First-principles data

[DFT-HSE06] Sr6ZnBi2 (P31m, #157), neutral strontium vacancy (VSr) (11-fold site), 27-atom cell, from the pure elements (remark: doubtful: it includes the strain energy of another functional's geometry): formation energy = 0.5 eV
[DFT-PBEsol] ZrCrNi4 (F-43m), Nb substituting for Zr, 1 in 4 (remark: not the ground state): lattice constant a = 6.677 Å, mean distance from the doped site to its 16 nearest neighbours = 2.771 Å, change in volume per atom = -1.135 %